According to GGA-PBEsol, the Cd solute atom at the (111) surface of cubic nickel (space group #225) ((332) vicinal, no reconstruction, step B (close-packed, triangular microfacet), 11.3 Å terraces, Cd_ad on the terrace (fcc hollow), 1 Cd/7.3 Å of step) has a Cd site moment, m(Cd) of 0.0 μB.